DFT results

crystal; system; functional; remark; result
GaN(10-10), with one OH on each top Ga and one H on each top N, after replacing 4.1 OH per nm² by F; reaction OH(surface) + 1/2 F2(g) → F(surface) + 1/2 O2(g) + 1/2 H2(g), 0.99 nm² cell; r2SCAN+rVV10; not checked against measurements; coverage-averaged reaction energy, 0 → this coverage -0.59 eV
clean (110) facet of RuO2; ordered monolayer of the alcohol C12H26O (R-OH → RO* + H*, R = dodecyl, H* on a surface anion), 3.4 molecules per nm², 2 per cell; rev-vdW-DF2; "r2SCAN+rVV10's magnetism here may be an artefact; without spin, though the layer may be magnetic"; "no. of gauche bonds in tails 0 per cell; average number of molecule–surface bonds 1 per molecule; average adsorbate–substrate bond length d(O–Ru) 1.96 Å"
FE o-phase HfO2 (Pca2_1) containing substitutional La (12.5% of cations, filling adjacent bc cation planes in turn) and compensating O vacancies (3.12% of O sites); stress-free, Hf28La4O62 cell; GGA-PBEsol; not checked against measurements; mean optical dielectric constant 5.06
reaction of aqueous H3PO4 with Ga(OH)2(H2O)-OZn(OH)(H2O)2 (a model cluster for oxides of In, Ga, Zn or Sn, including IGZO and ITO) that breaks the Ga-O bond; 3 further explicit waters, etchant at 1 mol/L, direct path with no adduct; ωB97M-V/C-PCM//B3LYP-D4; "this method missed its lab check; includes the metal's uptake of water; the metal may hold too few waters; forms with a further bridge, which can be much lower, were left out"; "ΔG_RC relative to isolated reactants (T = 25 °C) -63.7 kJ/mol; ΔG_TS (relative to separated reactants, Ga-O formation, Ga-O cleavage, H transfer, T = 25 °C) -16.8 kJ/mol; free energy of the product complex with respect to the isolated reactants at 25 °C -73.6 kJ/mol"